Calculated properties

Task: estimate the r²SCAN+rVV10 result for the ligand transfer O* + TaF5 → O-TaF4* + F*, which hands F to a top Zn atom (originally bonded to 3 O) on bare (10-10) face of hexagonal wurtzite ZnO (surface area of 1.34 nm² per cell) (remark: the saddle may be that of another motion).
Answer: F-Zn distance at the transition state (a bond that the reaction forms) 1.91 Å, Ta-O distance at the transition state (a bond that the reaction forms) 2.04 Å, Ta-F distance at the transition state (a bond that the reaction breaks) 3.36 Å and lower bound on the transition state's imaginary frequency 26 cm-1